DFT results

Within rev-vdW-DF2, the reaction SiHCl* → SiH* + Cl* on Co/Si-terminated CoSi2(110) is found to have a TS Si···Cl distance (bond cleavage) of 2.60 Å, a rigid-slab imaginary frequency at the first-order saddle point, given as a positive number of 110 cm⁻¹, a net Bader charge on the adsorbate in the activated complex of -0.25 e and a ZPE(TS) − ZPE(reactant state) of -0.03 eV.